First-principles data

zinc blende silicon carbide, Li interstitial (Li<sub>i</sub>), +1 charge state, 1 × 10²⁰ defects per cm³, at 300 K within the relaxation time approximation, excluding scattering by free carriers
functional: PBEsol (partly with r2SCAN force constants) + T-matrix and Boltzmann transport
remark: the same calculation in r2SCAN missed its lab check on dopants that give free carriers; the defect's scattering is probably a little low; may not be converged in the phonon mesh
phonon frequency (below which 50% of the heat is carried): 4.5 THz
phonon mean free path (below which 50% of the heat is carried): 760 nm